{"compound": "Al3ZnAg4La2", "space_group": "C222", "method": "r2SCAN+D3(BJ)-ATM+SOC", "density of states N(E) averaged over approximately EF ± 0.4 eV [states/eV per atom]": 0.626}
{"compound": "Pt2SnSSe5", "space_group": "P3m1", "system": "neutral v_S, supercell size: 36 atoms, reference: pure elements", "method": "DFT-LDA", "remark": "doubtful: it includes the strain energy of another functional's geometry", "formation enthalpy [eV]": 2.13}
{"compound": "PdIr2Si2", "space_group": "P4/mbm", "system": "(100) facet, 10.5 Å thick", "method": "DFT (PBEsol)", "specific surface energy [J/m^2]": 2.35}
{"compound": "RhFe4Ti5", "space_group": "P4/mmm", "system": "(110) facet, 6.2 Å thick", "method": "r2SCAN meta-GGA", "remark": "doubtful", "density of states N(E) averaged over approximately EF ± 0.2 eV [states/eV per atom]": 0.917, "degree of spin polarisation around EF [%]": -37.16, "largest atomic spin magnetic moment [μ_B]": 2.534}
{"compound": "W5Mo4", "space_group": "C2/m", "system": "(100) surface, 9.4 Å film", "method": "DFT (PBEsol)", "work function φ [eV]": 4.20}
{"compound": "InLa2", "space_group": "Pnma", "method": "HSE12", "density of states N(E) averaged over approximately EF ± 0.4 eV [states/eV per atom]": 0.777}
{"compound": "langasite-type Mn3Pb3P2TeO14", "system": "Si_P, on 1 of 4 sublattice sites", "method": "r2SCAN meta-GGA", "remark": "not the ground state", "calculated widest band gap in the vicinity of the Fermi level [eV]": 0.998, "calculated E_gap (HOMO-LUMO) [eV]": 0.998}
{"compound": "RuLi4H6", "space_group": "R-3c", "system": "neutral O_i, supercell size: 44 atoms, reference: pure elements", "method": "r2SCAN+rVV10", "remark": "doubtful: it includes the strain energy of another functional's geometry", "formation enthalpy [eV]": -2.60}